Calculated properties

formula  symmetry  system  theory  remark  result
FeSi-type CrSi(001)  -  film thickness 4.5 Å  DFT-PBEsol  doubtful  surface energy 2.11 J/m²
HfZrC2  R-3m  (10-10) surface, 5.7 Å film  DFT-PBEsol  -  density of states within about 0.2 eV of the Fermi level 0.640 states/eV per atom